Calculations on Ge₂P₂Se₆ (R3̄) with r2SCAN+rVV10 yield a conduction-band density of states effective mass of 0.72 mₑ, an effective electron mass mn* in the direction of lowest mass of 0.30 mₑ, an electron effective mass in the heaviest direction of 3.18 mₑ, an energy of the next band above the CBM at the same k-point, relative to the CBM of 1.09 eV, a density of states effective mass of holes mdh of 4.52 mₑ and an effective hole mass mh* along the direction of smallest mass of 0.69 mₑ.
Calculations on NaTi₂CO₂ (P3̄m1) with r²SCAN yield a D_calc of 4.35 g cm⁻³, an atomization energy per atom of 6.15 eV/atom and a density of states at the Fermi energy of 0.213 per eV per atom.
With HSE06, we obtain for ordered Ga₀.₂₅Al₀.₇₅N (Pm) a heat of formation of -1.27 eV/atom.
With HSE06, we obtain for BaHgO₂ (R3̄m) a computed band gap of 3.98 eV.